Calculated properties

Task: estimate the rVV10 result for VSnAs2Cl2 in P2/m (at 1 GPa).
Answer: unit-cell parameter a 5.575 Å, unit-cell edge length b 3.277 Å, unit-cell parameter c 7.771 Å, crystallographic density Dx 4.840 g cm⁻³, mean NN distance 2.473 Å and d_min(As–first shell) 2.433 Å

Q: What does GGA-PBE give for Ba2TiSnO6 in Pmm2?
A: The unit-cell parameter a is 4.101 Å, the unit-cell edge length b is 8.147 Å, the unit-cell parameter c is 4.177 Å, the crystallographic density Dx is 6.392 g cm⁻³, the mean NN distance is 2.149 Å and the d_min(Ba–first shell) is 2.831 Å.